DFT results

According to PBEsol, a neutral H interstitial in NaS (P31m) (36-atom cell) has a largest shift of a host atom of 0.633 Å.
At the PBE level, neutral interstitial As in tetragonal NaMgAs (sodium magnesium arsenide) (P4/nmm, tetragonal) (biaxial ε_∥ = -2.4% on (001), 24 atoms/cell) shows a largest shift of a host atom of 0.935 Å.
According to PBEsol, a neutral missing S atom in rhombohedral Na₃AuS₂ (sodium gold sulfide) (R3̄c, rhombohedral) (24-site supercell) has a largest shift of a host atom of 2.005 Å.
At the PBE level, a neutral H interstitial in M'-YTaO4 (P2/c) (24-atom cell) shows a largest shift of a host atom of 0.240 Å.
At the PBEsol level, a neutral N interstitial in GaN (R-3m) (28-atom cell) shows a largest shift of a host atom of 0.296 Å.
At the PBEsol level, a neutral interstitial H atom in tetragonal SnSi₂Ge₃ (I4̄m2, tetragonal) (30-site supercell) shows a largest shift of a host atom of 0.565 Å.
According to rev-vdW-DF2, a neutral interstitial Cu atom in hexagonal WO₂ (tungsten oxide) (P6₃/mmc, hexagonal) (24-site supercell) has a largest shift of a host atom of 0.839 Å.
At the r2SCAN level, a neutral Pd vacancy (8-fold site) in Pd6AlBBi (P-6) (27-atom cell) shows a largest shift of a host atom of 0.115 Å.
According to PBE+D3(BJ), a neutral S interstitial in InGaS2 (P-6m2) (32-atom cell) has a largest shift of a host atom of 0.796 Å.
At the PBEsol level, neutral interstitial Ga in monoclinic GaMo₄Se₄S₄ (Cm, monoclinic) (26-site supercell) shows a largest shift of a host atom of 0.333 Å.
At the PBEsol level, a neutral O interstitial in ScInGa2O6 (R3) (40-atom cell) shows a largest shift of a host atom of 0.583 Å.
At the PBEsol level, a neutral interstitial H atom in clinopyroxene CoCaSi₂O₆ (40-site supercell) shows a largest shift of a host atom of 0.258 Å.
According to r2SCAN, neutral interstitial Te in orthorhombic ReMoS₂Te₂ (Imm2, orthorhombic) (24-site supercell) has a largest shift of a host atom of 1.219 Å.
At the PBEsol level, a neutral interstitial Cu atom in rhombohedral K₂ClBr (R3̄m, rhombohedral) (28-site supercell) shows a largest shift of a host atom of 0.308 Å.
According to PBEsol, a neutral interstitial Cu atom in α-Sn (32-site supercell) has a largest shift of a host atom of 0.039 Å.
According to PBEsol, a neutral interstitial H atom in cubic MgO (magnesium oxide) (Fm3̄m, cubic) (54-site supercell) has a largest shift of a host atom of 0.102 Å.
According to PBEsol, neutral interstitial As in c-BAs (32-site supercell) has a largest shift of a host atom of 1.094 Å.
At the r2SCAN level, a neutral missing Al atom (site 3 of 3) in trigonal Al₆P₅N (P31m, trigonal) (36-site supercell) shows a largest shift of a host atom of 0.997 Å.
According to PBEsol, a neutral missing Ge atom (site 1 of 5) in monoclinic Ge₇C (C2/m, monoclinic) (32-site supercell) has a largest shift of a host atom of 0.701 Å.
At the r2SCAN level, a neutral Cu interstitial in rock-salt RbH (Fm-3m) (32-atom cell) shows a largest shift of a host atom of 0.898 Å.
At the PBE level, a neutral missing F atom in tetragonal RbCsFCl (P4mm, tetragonal) (32-site supercell) shows a largest shift of a host atom of 1.172 Å.
According to r2SCAN, a neutral interstitial H atom in orthorhombic OsB₂ (24-site supercell) has a largest shift of a host atom of 0.029 Å.
According to PBEsol, neutral interstitial S in trigonal K₂Sb₂HfS₆ (P3̄, trigonal) (33-site supercell) has a largest shift of a host atom of 0.430 Å.
According to PBE+D3(BJ), a neutral interstitial H atom in hexagonal TlGaSe₂ (thallium gallium selenide) (P6̄m2, hexagonal) (32-site supercell) has a largest shift of a host atom of 1.599 Å.
According to rev-vdW-DF2, neutral interstitial Sb in trigonal Ge₂SbAsTe₅ (P3m1, trigonal) (36-site supercell) has a largest shift of a host atom of 2.719 Å.
According to r2SCAN, a neutral interstitial O atom in trigonal WNb₄CN₄ (P3m1, trigonal) (40-site supercell) has a largest shift of a host atom of 0.707 Å.
At the r2SCAN+D3(BJ) level, a neutral interstitial H atom in monoclinic ZrHfS₂Te₂ (Pm, monoclinic) (24-site supercell) shows a largest shift of a host atom of 0.135 Å.
At the PBE level, a neutral missing O atom (site 3 of 4) in monoclinic HfZrO₄ (hafnium zirconium oxide) (P2₁/m, monoclinic) (24-site supercell) shows a largest shift of a host atom of 0.113 Å.
According to r2SCAN, a neutral O vacancy (next to 2 Si) in SnGeSi2O8 (Immm) (36-atom cell) has a largest shift of a host atom of 0.816 Å.
At the r2SCAN level, a neutral interstitial H atom in wolframite-type TaInO₄ (24-site supercell) shows a largest shift of a host atom of 0.247 Å.
According to PBE, neutral interstitial Si in HP3-SiS₂ (30-site supercell) has a largest shift of a host atom of 1.007 Å.
According to r2SCAN+D3(BJ), a neutral Ta interstitial in WTaS3Se (P3m1) (24-atom cell) has a largest shift of a host atom of 3.057 Å.